Formula & Case & Theory & Remark & Polar displacement of the cations relative to the anions in the film's middle (in-plane magnitude) [Å] & Polar displacement of the cations relative to the anions in the film's middle (out-of-plane magnitude) [Å] \\
\hline
M-phase (P21/c) ZrO$_2$ (110) film with 5 layers of metal ions and vacuum on both sides & clean slab & r2SCAN+rVV10 & not checked against measurements & 0.022 & 0.001 \\